Simulation summary

## Ge6SSe4Te in P3m1, No. 156
LDA results
V/N: 21.8 Å³/atom

## Ta4N3 in I4/mmm, No. 139, uniaxially strained by +2.4% along [001]
r²SCAN results
V/N: 11.9 Å³/atom

## GeSi3 in P-4m2, +0.75% biaxial strain in the (001) plane
GGA-PBEsol results
V/N: 20.8 Å³/atom

## InAg2Lu in Fm-3m, No. 225
r²SCAN results
V/N: 20.2 Å³/atom